Simulation summary

Calculations on the (11-20) surface plane of Bi3In4Au3 (P3m1, trigonal) (d_slab = 4.4 Å) with r2SCAN yield a mean NN distance of 2.836 Å, a z_max − z_min of the slab's atomic positions of 4.295 Å and a min. internuclear distance of 2.765 Å. Calculations on the (010) surface plane of MoSc3N4 (P2/c, monoclinic) (d_slab = 12.4 Å) with r2SCAN yield a mean NN distance of 2.126 Å, a z_max − z_min of the slab's atomic positions of 10.69 Å and a min. internuclear distance of 2.036 Å. With r2SCAN, we obtain for the (100) surface plane of Ti5Si (Cmmm, orthorhombic) (d_slab = 9.8 Å) a mean NN distance of 2.685 Å, a z_max − z_min of the slab's atomic positions of 7.792 Å and a min. internuclear distance of 2.627 Å. Calculations on the (111) surface plane of Ni6BSn2 (Fm-3m, cubic) (d_slab = 4.3 Å) with r2SCAN yield a mean NN distance of 2.093 Å, a z_max − z_min of the slab's atomic positions of 2.695 Å and a min. internuclear distance of 1.921 Å. Calculations on the (001) surface plane of Mo2WO6 (P42/mnm, tetragonal) (d_slab = 8.1 Å) with r2SCAN yield a mean NN distance of 1.940 Å, a z_max − z_min of the slab's atomic positions of 6.858 Å and a min. internuclear distance of 1.874 Å. With r2SCAN, we obtain for the (001) surface of CaCo4Sn6 (I-42m) (13.9 Å film) a mean NN distance of 2.578 Å, a z_max − z_min of the slab's atomic positions of 13.51 Å and a min. internuclear distance of 2.450 Å. With r2SCAN, we obtain for the (100) surface plane of Hf4GeSi (I422, tetragonal) (d_slab = 13.1 Å) a mean NN distance of 2.709 Å, a z_max − z_min of the slab's atomic positions of 11.57 Å and a min. internuclear distance of 2.613 Å. With r2SCAN, we obtain for the (101) surface of Hf3Ge2 (P4/mbm) (4.9 Å film) a mean NN distance of 2.673 Å, a z_max − z_min of the slab's atomic positions of 4.207 Å and a min. internuclear distance of 2.592 Å. Calculations on the (10-10) surface of Ca3RhGa3Ge2 (P-62m) (17.8 Å film) with r2SCAN yield a mean NN distance of 2.732 Å, a z_max − z_min of the slab's atomic positions of 16.91 Å and a min. internuclear distance of 2.635 Å. With HSE06, we obtain for the (100) surface plane of Zn3Hg2Se5 (Imm2, orthorhombic) (d_slab = 8.2 Å) a mean NN distance of 2.458 Å, a z_max − z_min of the slab's atomic positions of 6.823 Å and a min. internuclear distance of 2.400 Å. Calculations on the (0001) surface plane of Nb3N2 (R-3c, rhombohedral) (d_slab = 10.3 Å) with r2SCAN yield a mean NN distance of 2.077 Å, a z_max − z_min of the slab's atomic positions of 9.602 Å and a min. internuclear distance of 1.983 Å. With HSE06, we obtain for the (110) surface of Ba4P2O (Cmce) (9.7 Å film) a mean NN distance of 2.783 Å, a z_max − z_min of the slab's atomic positions of 9.036 Å and a min. internuclear distance of 2.513 Å.